Q: What does LAK on r2SCAN geometries give for an O atom (bonded to 3 In and 1 Zn; 3.13 Å from the defect) at an O vacancy holding one H (charge -1; as H on metal; the missing O was bonded to 1 In and 2 Ga; nearest metals Ga at 1.5 Å, Ga at 1.7 Å, In at 2.7 Å, Zn at 3.1 Å and In at 3.5 Å) in amorphous phase of In-Ga-Zn-O with 1:3:2 cation stoichiometry (remark: such values missed their lab check; a learned potential made the glass; metals trap two of the electrons, and in HSE06 such forms are almost never as stable as charge +1)?
A: The ¹⁷O NMR quadrupolar coupling parameter C_Q is -1.78 MHz.

Q: What does r2SCAN give for interstitial C at the asymmetric 52.2° grain boundary (3 -4 0)/(2 -11 10) (Σ75) in fcc Rh (site ranked 1 of 141 from the most stable by a learned potential, 0.92 solute atoms per nm²) (remark: not checked against measurements)?
A: The E_seg relative to the most stable site in bulk Rh (negative if bound) is -0.80 eV.

Q: What does harmonic transition-state theory on optB88-vdW//rev-vdW-DF2 give for the decomposition of chemisorbed or physisorbed CHNH2 to surface-bound CHNH and H on Co/Si-terminated CoSi(100) (remark: the same calculation in rev-vdW-DF2 missed its lab check on barriers)?
A: The log10 k_fwd (s⁻¹) at 200 °C is 3.2, the log10 k_fwd (s⁻¹) at 300 °C is 5.0, the log10 k_fwd (s⁻¹) at 400 °C is 6.2 and the log₁₀(k_−1/s⁻¹), reverse step, per site with θ = 1 for each reacting adsorbate, T = 300 °C is 5.0.

Task: estimate the PBEsol result for interstitial C in Ni2Al3 [P-3m1] (remark: not checked against measurements).
Answer: relative formation energy of C (most stable site = 0) under extreme Ni-rich conditions, at which a native defect forms at no energy cost 0.00 eV, relative formation energy of C (most stable site = 0) under extreme Al-rich conditions, at which a native defect forms at no energy cost 0.68 eV and defect formation energy relative to the lowest-energy C site, with chemical potentials halfway between their extremes 0.23 eV

Task: estimate the PBEsol on HSE06 geometries result for the model's 4 O atoms bonded to two Al and one C in the amorphous Al2O3 in a stack of Al2O3/4H-SiC(0001) (remark: atoms' shifts narrowly missed their lab check; one small model of the interface).
Answer: mean initial-state O 1s binding energy shift relative to the average in the amorphous Al2O3 interior 1.08 eV, minimum initial-state O 1s core-level shift relative to the mean line inside the amorphous Al2O3 0.57 eV and maximum O 1s binding-energy shift in the initial-state approximation, referenced to the mean in the amorphous Al2O3 interior 1.44 eV

Q: What does LAK on r2SCAN geometries give for an O atom (bonded to 2 In and 2 Ga; 2.93 Å from the defect) at an O vacancy (charge +2; the missing O was bonded to 2 In and 2 Ga; nearest metals Ga at 2.2 Å, In at 2.6 Å, In at 2.7 Å, Ga at 2.7 Å and Ga at 3.4 Å) in amorphous In-Ga oxide (In:Ga = 2:1) (remark: such values missed their lab check; a learned potential made the glass)?
A: The ¹⁷O NMR quadrupolar coupling parameter C_Q is -2.83 MHz.

Task: estimate the BEEF-vdW on rescaled rev-vdW-DF2 geometries result for a substitutional B impurity at a lattice site 2.3 Å beneath the (10-11) surface of Ru (remark: the same calculation in rev-vdW-DF2 missed its lab check on pure metals; a host atom moved far off its site).
Answer: energy change on replacing one ruthenium atom with boron drawn from gaseous BH3 less 3/2 H2, the removed atom going to solid ruthenium 0.76 eV and impurity segregation energy, E(this site) − E(same site type 4.4 Å deep) -0.27 eV

Task: estimate the r2SCAN result for Fe-substituted m-phase Hf0.5Zr0.5O2 (P21/c) with a Fe cation fraction of 6.25% and a compensating O-vacancy fraction of 1.56% (stress-free, Hf15Zr15Fe2O63 SQS supercell, one configuration) (remark: not checked against measurements).
Answer: tr(ε∞)/3 4.78

Task: estimate the ωB97M-V/SMD//B3LYP-D4 result for the aqueous cleavage of the Si-Si bond of Si(OH)3-SiH3 (a cluster model of silicon) by HCl (3 further explicit waters, etchant at 1 mol/L, its parts already together, an alternative to the lowest path found, associative path) (remark: this method missed its lab check).
Answer: Gibbs free energy barrier at 25 °C (largest rise from the reactants or any preceding minimum) 123.5 kJ/mol

Task: estimate the transition-state theory with Eckart tunneling on PW6B95-D3(BJ)//ωB97X-D3(BJ) result for the gas-phase oxidative addition RhCl(PF3)2 + CH4 → RhH(CH3)Cl(PF3)2 (remark: the same calculation in ωB97M-V missed its lab check on rates; part of the path wasn't followed, so the barrier may be higher; may be far slower at low pressure).
Answer: log10 of the high-pressure-limit rate constant (cm³ molecule⁻¹ s⁻¹) at 100 °C -22.4, log10 of the high-pressure-limit rate constant (cm³ molecule⁻¹ s⁻¹) at 200 °C -20.4, log10 of the high-pressure-limit rate constant (cm³ molecule⁻¹ s⁻¹) at 300 °C -19.1 and log10 of the high-pressure-limit rate constant (cm³ molecule⁻¹ s⁻¹) at 400 °C -18.1

Task: estimate the PBE0-D3(BJ)//ωB97X-D3(BJ) result for the EI fragmentation NiO + e⁻ → O⁺ + Ni + 2e⁻ in the gas phase (remark: not checked against measurements; the double hybrid and the other functionals disagree).
Answer: thermochemical onset at 0 K 17.41 eV

Q: What does rev-vdW-DF2 give for Mo on 1L 1T-PtSe2 (one adsorbed atom) (unreacted adsorbed state) (remark: the same calculation in r2SCAN+rVV10 missed its lab check; rests on an intact structure that is metastable against reacting with the surface)?
A: The binding energy relative to the free atom (positive = bound) is 2.32 eV.

Q: What does PBEsol + Landauer transport give for Zn at the [1-10]-tilt Σ11 (113) symmetric grain boundary in fcc Cu (substituted for Cu, areal solute concentration 1.18 atoms/nm²) (remark: the same calculation in r2SCAN missed its lab check on pure metals' clean boundaries; may not be converged)?
A: The increase in resistance-area product over the clean boundary is 0.0006 fΩ m², the areal resistance is 0.0657 fΩ m², the mean electron reflection probability is 6.95 % and the G/A (Landauer) is 1.058 ×10¹⁵ S/m².

Q: What does transition-state theory on optB88-vdW//r2SCAN+rVV10 give for the reaction PCl3 → PCl2* + Cl* (opening one of the surface's Si-Ge bonds) on Cl-terminated Si0.5Ge0.5(100)-(2×1) (one Cl per dimer atom) (1.22 nm² periodic slab, gas held at 10 Pa) (remark: r2SCAN+rVV10 missed its lab check on sticking probabilities; one random arrangement of the alloy; the product can fall back, so it assumes a further step that takes 1 s)?
A: The log10(net TOF / s⁻¹) at 150 °C, without competing reactions is -20.0, the log10(net TOF / s⁻¹) at 250 °C, without competing reactions is -18.6, the log10(net TOF / s⁻¹) at 350 °C, without competing reactions is -17.7 and the log10(net TOF / s⁻¹) at 450 °C, without competing reactions is -17.1.

Q: What does rev-vdW-DF2//r2SCAN+rVV10 give for the etch step HF(g) → F (on 1 Ir) + H (on 1 O) (HF splitting its H-F bond, starting over Ir and O) on pristine IrO2(110) surface (surface unit cell of 1.20 nm²) (remark: not checked against measurements)?
A: The product energy with respect to the separated reactants is -2.06 eV.

Q: What does r2SCAN give for a Zn atom (bonded to 4 O; 3.09 Å from the defect) at an O vacancy holding one H (charge -1; as H on metal; the missing O was bonded to 1 In, 1 Ga and 1 Zn; nearest metals Ga at 1.6 Å, In at 2.2 Å, Zn at 2.9 Å, In at 3.3 Å and In at 3.5 Å) in amorphous phase of In-Ga-Zn-O with 5:1:6 cation stoichiometry (remark: such values missed their lab check; a learned potential made the glass; it may ionize in a larger cell; metals trap two of the electrons, and in HSE06 such forms are almost never as stable as charge +1)?
A: The C_Q (e²qQ/h) of ⁶⁷Zn is -17.4 MHz and the ηQ is 0.43.